Computed values

MnSnVCl₆ [P3̄1c, no. 163]
functional: r2SCAN+U+rVV10
largest magnetic moment from the spin density integrated over an atomic sphere: 4.49 Bohr magnetons

La₃Fe₄Ga₄ [I4̄3m, no. 217]
functional: DFT (r2SCAN)
largest magnetic moment from the spin density integrated over an atomic sphere: 2.78 Bohr magnetons
E(best non-AM order) − E(best AM order): -111 meV per magnetic atom

CuUBr₆ [C2, no. 5]
functional: r2SCAN+U+rVV10
largest magnetic moment from the spin density integrated over an atomic sphere: 1.21 Bohr magnetons

ScGa2MoO6 [C2/c]
functional: r2SCAN+U
largest magnetic moment from the spin density integrated over an atomic sphere: 1.78 Bohr magnetons

Ba₃CoC₄ [C2/m, no. 12]
functional: DFT (r2SCAN)
largest magnetic moment from the spin density integrated over an atomic sphere: 0.88 Bohr magnetons

TiCoPtZn [F-43m]
functional: DFT (r2SCAN)
largest magnetic moment from the spin density integrated over an atomic sphere: 1.60 Bohr magnetons

Hf₄MnNiP₂ [Pm, no. 6]
functional: DFT (r2SCAN)
largest magnetic moment from the spin density integrated over an atomic sphere: 2.58 Bohr magnetons

CrAu6Zn [P4/mmm]
functional: DFT (r2SCAN)
largest magnetic moment from the spin density integrated over an atomic sphere: 3.88 Bohr magnetons

Ti6In2Ge [P-62m]
functional: DFT (r2SCAN)
largest magnetic moment from the spin density integrated over an atomic sphere: 1.17 Bohr magnetons

BaMnSnSe₄ [Fdd2, no. 43]
functional: r2SCAN+rVV10
largest magnetic moment from the spin density integrated over an atomic sphere: 4.27 Bohr magnetons
average spin splitting in the highest 1 eV of occupied states: 0.008 eV
mean spin splitting ⟨ΔEs⟩ of the empty bands (lowest 1 eV): 0.010 eV
E(best non-AM order) − E(best AM order): 0.1 meV per magnetic atom

ScIn2VO6 [R3]
functional: r2SCAN+U
largest magnetic moment from the spin density integrated over an atomic sphere: 1.55 Bohr magnetons

C₁₄H₁₀Cl₄Fe₂N₈ [P2₁/c, no. 14]
functional: r2SCAN+rVV10
largest magnetic moment from the spin density integrated over an atomic sphere: 3.43 Bohr magnetons
E(best non-AM order) − E(best AM order): -5.4 meV per magnetic atom